La$_{9}$ScIn$_{2}$ (P4/mmm) by r²SCAN -> cell volume per atom 33 Å3/atom
Co3O5F (P2/m) by r2SCAN+U -> cell volume per atom 9 Å3/atom
LaPdGeN (P4/nmm) by r²SCAN -> cell volume per atom 18 Å3/atom
La$_{4}$SnTe$_{2}$Se (P2/m) by r2SCAN+rVV10 -> cell volume per atom 33 Å3/atom
Sc$_{2}$IrPt$_{3}$Si$_{4}$ (P$\bar{4}$m2) by r²SCAN -> cell volume per atom 16 Å3/atom
Ag$_{3}$TeSe$_{4}$ (C2/m) by r²SCAN -> cell volume per atom 22 Å3/atom
Cu$_{3}$Zn$_{4}$Ga (Pmma) by r²SCAN -> cell volume per atom 13 Å3/atom
Ca$_{3}$Au$_{4}$Zn$_{2}$ (C2/m) by r²SCAN -> cell volume per atom 22 Å3/atom
Pb$_{2}$CdRuO$_{6}$ (P2$_{1}$/c) by r²SCAN -> cell volume per atom 13 Å3/atom
Eu$_{4}$MgTi$_{3}$O$_{12}$ (P$\bar{1}$) by r²SCAN -> cell volume per atom 12 Å3/atom
Cu$_{11}$Ga$_{9}$ (C2/m) by r²SCAN -> cell volume per atom 14 Å3/atom
ZrNiIn$_{2}$ (Cmcm) by r²SCAN -> cell volume per atom 19 Å3/atom